First-principles data

Na$_2$LiInCl$_6$ in R3 by GGA-PBEsol (remark: doubtful) -> hole effective mass (harmonic mean over directions) 4.365 m_0
Ba$_2$BiNbO$_6$ in C2/m by r²SCAN (remark: doubtful) -> hole effective mass (harmonic mean over directions) 0.390 m_0
Cs$_2$KMoBr$_4$F$_2$ in I4/mmm by GGA-PBEsol (remark: doubtful) -> hole effective mass (harmonic mean over directions) 3.829 m_0
VCoSi in F-43m by MS2 (remark: doubtful) -> hole effective mass (harmonic mean over directions) 1.409 m_0
NaInSeTe in R3m by SG4 (remark: doubtful) -> hole effective mass (harmonic mean over directions) 0.586 m_0
ordered CdSn$_{0.5}$Ge$_{0.5}$Br$_4$ in P$\bar{1}$ by rVV10 (remark: doubtful) -> hole effective mass (harmonic mean over directions) 0.979 m_0
Cs2K2ZnBiP in R3m by rSCAN -> hole effective mass (harmonic mean over directions) 1.404 m_0
ordered KMg$_{0.5}$Zn$_{0.5}$AuSe$_2$ in C222 by HSE (remark: doubtful) -> hole effective mass (harmonic mean over directions) 0.470 m_0